ferroelectric orthorhombic hafnia, Ti-for-Hf substitution adjacent to a Zr-for-Hf substitution (Ti_Hf–Zr_Hf), charge +1, spin 1/2, about C1 symmetry, nucleus: Hf with 7 O at 2.03 to 2.26 Å, 2.26 Å from the atom with the most spin; HSE06 (remark: a lower, rearranged state exists; the electron may be partly the host's own); net unpaired spin inside the atomic Voronoi polyhedron: -0.005 electrons; Nd↑ − Nd↓ in the atom's PAW sphere: -0.005 electrons